Calculated properties

Sn3SSe2Te3 [P3m1, No. 156], same cell size and shape as Pt3SSe2Te3; DFT-HSE06; computed VBM–CBM gap: 0.00 eV